Computed values

Task: estimate the DFT-HSE06 result for B on N's site in h-BN (P63/mmc) (at the measured lattice, charge +1, spin 1/2, about C1 symmetry, nucleus: B with 3 N at 1.44 to 1.47 Å, 4.14 Å from the atom with the most spin) (remark: the state is in doubt; in a test radical the isotropic part was over 25% off the all-electron value).
Answer: smallest-magnitude ¹¹B A-tensor principal component 6.41 MHz, middle ¹¹B hyperfine tensor eigenvalue (ordered by magnitude) 6.86 MHz, ¹¹B hyperfine tensor eigenvalue of largest magnitude 11.1 MHz and core contribution to A<sub>iso</sub>(¹¹B) -0.97 MHz

Q: What does optB86b-vdW on r2SCAN geometries give for a K-on-Al substitution (K<sub>Al</sub>) in ScAl (No. 221) (remark: not checked against measurements)?
A: The solution energy of K relative to bulk K and bulk Al is 4.18 eV.

Q: What does DFT-HSE06 give for a near-interface As vacancy at Al<sub>2</sub>O<sub>3</sub> on As-terminated In<sub>0.5</sub>Ga<sub>0.5</sub>As(001) (9.7 Å deep in In<sub>0.5</sub>Ga<sub>0.5</sub>As, measured from interface 1 (upper As-terminated (001) face of In<sub>0.5</sub>Ga<sub>0.5</sub>As against Al<sub>2</sub>O<sub>3</sub>), 2 Ga + 2 In neighbours) (remark: one site in one model; this method missed its lab check)?
A: The 115In isotropic hyperfine interaction at the main spin-bearing atom, charge state -2 is 1902.1 MHz.

Q: What does DD-r2SCAN give for a Ta interstitial (Ta<sub>i</sub>) in corundum (alumina) (total magnetization (μB): 2 for q = -1, 1 for q = -2, metastable minimum for q = -1) (remark: one charge is never the lowest (negative U); such values missed their lab check)?
A: The emission FWHM at 0 K for electron capture in charge state -1 is 0.65 eV and the PL FWHM (0 K, hole capture, initial charge -2) is 0.66 eV.

Q: What does RPBE//rev-vdW-DF2 give for CHCC* → CCC* + H* on the Si-terminated Mo<sub>5</sub>Si<sub>3</sub>(110) surface (remark: not checked against measurements)?
A: The ΔE of reaction with adsorbates at infinite separation is -0.06 eV.

Task: estimate the rev-vdW-DF2 result for the surface reaction C5H5* → cyclo[CCHCHCHCH]* + H* over Rh(100).
Answer: C–H distance in the transition state, breaking bond 1.68 Å, TS imaginary mode frequency with a frozen slab (absolute value) 774 cm-1, net QTAIM charge on the adsorbate in the transition state -0.27 e and ΔZPE‡ (forward) -0.17 eV

Q: What does DFT-r2SCAN give for Cr at the coincidence interface of Mo(110) with Ti-terminated TiN(111) (substituting on the most open Mo site, one solute atom per 0.98 nm², matched at 14:13 surface cells, rotated by 0.8°, TiN strained by 0.2% and -2.7%) (remark: not checked against measurements; an idealized interface, with no sites tried inside the TiN)?
A: The ΔE<sub>seg</sub> (bulk Mo substitutional reference, negative = exothermic segregation) is 0.01 eV.

Task: estimate the DFT-HSE06 result for a H interstitial complexed with a Nb-on-Zr substitution (H<sub>i</sub>–Nb<sub>Zr</sub>) in monoclinic zirconia (charge +1, spin 1/2, about C1 symmetry, nucleus: O with 1 Nb at 2.15 Å and 3 Zr at 2.17 to 2.28 Å, 2.15 Å from the atom with the most spin).
Answer: ¹⁷O A<sub>iso</sub> -0.78 MHz, anisotropic ¹⁷O hyperfine coupling constant b (A∥ = a + 2b) -3.06 MHz, nuclear quadrupole coupling constant of ¹⁷O 1.02 MHz, quadrupole asymmetry parameter 0.38, atomic spin population (Voronoi partitioning) 0.021 electrons and p-orbital spin population in the atom's PAW sphere 0.004 electrons

Q: What does HSE06 on r2SCAN geometries give for interstitial Au in amorphous Al<sub>2</sub>O<sub>3</sub> (ε<sub>F</sub> = E<sub>g</sub>/2, referenced to the VBM) (remark: not checked against measurements; a learned potential made the glass)?
A: The stable charge state q is 1 e.

Task: estimate the r2SCAN+rVV10 result for the etch reaction CoO(s) + 2 HCl(g) + 2 CO(g) → CoCl2(CO)2(g) + H2O(g) of bulk crystalline CoO (Fm-3m) (remark: another spin state is close in energy).
Answer: overall ΔE per removed atom -1.20 eV

Task: estimate the harmonic transition-state theory on rev-vdW-DF2 result for WO<sub>2</sub>Cl(ads) → WO<sub>2</sub>(ads) + Cl(ads) on WSi<sub>2</sub>(112) (tetragonal, Si termination, O precoverage 12.9 nm⁻²) (A = 1.24 nm²) (remark: this method missed its lab check on clean surfaces' barriers; the surface itself rearranges; the layer rearranges into a higher form than its reference, and a lower one may exist; the saddle has no imaginary mode on a rigid slab; may include a further rebuilding of the surface).
Answer: log10(k<sub>f</sub>/s⁻¹) at 200 °C 8.5, log10(k<sub>f</sub>/s⁻¹) at 300 °C 9.2, log10(k<sub>f</sub>/s⁻¹) at 400 °C 9.6 and log10 of the reverse rate coefficient in s⁻¹ per surface site at 300 °C, for unit coverages of the reacting species 10.8

Task: estimate the optB86b-vdW on r2SCAN geometries result for K on Ti's site in TiSi (Pnma) (rich limits set by the pure elements or spontaneous vacancies, ignoring other compounds) (remark: not checked against measurements).
Answer: heat of solution of bulk potassium at the Ti-rich limit 5.70 eV and heat of solution of bulk potassium at the Si-rich limit 4.15 eV